Calculated properties

formula; system; theory; remark; Bader effective charge of iridium in the ground state [e]; Bader charge of Ir with the core hole (hole charge included) [e]
Ir(111) with one fcc-bound O atom per four top-layer Ir atoms (2×2 periodicity); "surface Ir atom (bonded to 9 Ir, and to Cl of the adsorbate; 1.2 Å below the adsorbate-free surface's top heavy atom) beside intact adsorbed HCl, coverage 0.98 per nm²"; r2SCAN on r2SCAN+rVV10 geometries; at best metastable, as a reacted form is lower; 0.03; -0.13